We ran DFT-r2SCAN on monoclinic DyNbO4 and found that its polaron-renormalised hole mass is 6.5 m_e. When PbS(111) [Fm-3m] covered by SrZn2As2(0001) [P-3m1] is calculated with r2SCAN+rVV10 with HSE06 band edges (remark: this method missed its lab check), the band offset VBM(SrZn2As2) − VBM(PbS) is -0.15 eV and the band offset CBM(SrZn2As2) − CBM(PbS) is 0.63 eV. When Cu3P (No. 164) is calculated with DFT-r2SCAN, the lowest plasmon excitation energy is 16.89 eV and the spectral width of the hyperbolic regime is 0.00 eV. When PtSn (No. 62) is calculated with DFT-r2SCAN, the EFG tensor eigenvalue V_zz for Pt is 3.37 ×10²¹ V/m² and the quadrupole asymmetry parameter for platinum is 0.41.